{"formula": "orthorhombic Au1 Cu6 Rh1", "sg": "Cmcm, No. 63", "case": "(0 2 1) surface plane", "xc": "RPBE", "RPBE adsorption energy of C [eV]": 2.55}
{"formula": "tetragonal Er1 Ga4 V2", "sg": "I4/mmm, No. 139", "case": "(1 0 1) surface plane", "xc": "RPBE", "RPBE adsorption energy of C [eV]": 2.13}
{"formula": "MgCu4Sn-type LaMgNi₄", "case": "(1 0 0) surface plane", "xc": "RPBE", "RPBE adsorption energy of C [eV]": 2.03}
{"formula": "LaPt6B2", "sg": "R-3m", "case": "(0001) surface", "xc": "RPBE", "RPBE adsorption energy of C [eV]": 3.64, "energy of adsorption of CH₃ (GGA-RPBE) [eV]": 0.65, "RPBE adsorption energy difference ΔE_C − ΔE_CH₃ [eV]": 2.99}
{"formula": "cubic Laves phase LaAl2", "sg": "Fd-3m", "case": "(111) surface", "xc": "RPBE", "RPBE adsorption energy of C [eV]": 2.33}
{"formula": "Pt2BiSb", "sg": "P-6m2", "case": "(11-20) surface", "xc": "RPBE", "RPBE adsorption energy of C [eV]": 3.50, "energy of adsorption of CH₃ (GGA-RPBE) [eV]": 1.11, "RPBE adsorption energy difference ΔE_C − ΔE_CH₃ [eV]": 2.39}